formula	space group	system	functional	result
Lu2Cu2In	P4/mbm	(100) surface, 10.9 Å film	r2SCAN meta-GGA	work function 3.36 eV
NaNpCO5	Pmn21	-	SOGGA11	largest spin moment on one atom 2.110 μB
(11-20) HfTi2SiC4 surface	P3m1, no. 156	8.4 Å film	r²SCAN+rVV10	calculated band gap 0.95 eV
(11-20) Y4SeS2 surface	R-3m, no. 166	5.8 Å film	HSE06 hybrid DFT	density of states within about 0.2 eV of the Fermi level 0.608 states/eV per atom